Calculated properties

Task: estimate the r2SCAN+rVV10 result for the reaction Hf(MeCp)2Me2 → C14H19Hf* + H* (by C-H scission; Hf(MeCp)2Me2 = dimethylbis(methylcyclopentadienyl)hafnium) at a full inhibitor layer of butanethiol (bound by BuSH → C4H9S* + ½ H2; 6.1 per nm²), less one molecule per cell, on bare Cu(111) (1.48 nm² cell) (remark: an unconfirmed saddle).
Answer: reacting C-H distance at the transition state 1.99 angstrom, reacting H-Cu distance at the transition state 1.95 angstrom and reacting C-Cu distance at the transition state 3.20 angstrom

Q: What does r2SCAN+rVV10 give for the reaction Hf(NMe2)4 → C8H23HfN4* + H* (by C-H scission; Hf(NMe2)4 = tetrakis(dimethylamido)hafnium) at a full inhibitor layer of 1-hexene (bound by BuCHCH2 → C6H11* + ½ H2; 4.4 per nm²) on Ru(0001) (clean surface) (surface cell area 1.57 nm²) (remark: the inhibitors move aside, over an unknown barrier)?
A: The reacting C-H distance at the transition state is 1.58 angstrom, the reacting H-Ru distance at the transition state is 2.75 angstrom and the reacting C-Ru distance at the transition state is 2.34 angstrom.

Q: What does r2SCAN+rVV10 give for the reaction Hf(NMe2)4 → C8H23HfN4* + H* (by C-H scission; Hf(NMe2)4 = tetrakis(dimethylamido)hafnium) at a full inhibitor layer of phenylphosphonic acid (bound by PhPO3H2 → PC6H6O3* + ½ H2; 2.0 per nm²), less one molecule per cell, on W(110) (clean surface) (surface cell area 1.48 nm²)?
A: The reacting C-H distance at the transition state is 1.49 angstrom, the reacting H-W distance at the transition state is 1.80 angstrom and the reacting C-W distance at the transition state is 2.39 angstrom.